Simulation summary

Co2Ta9S6 (#189); r²SCAN; bulk modulus K 138 GPa
(01-13) Sc2C surface (#164); r2SCAN+rVV10; vacuum work function 3.21 eV